MACE-MPA-0 (machine-learned potential) gives LiSnPbCl5 [P1] (remark: doubtful: the cell and its end members may not have kept one structure) an energy of mixing from LiSn2Cl5 and LiPb2Cl5 in the P1 structure of -1.236 meV/atom.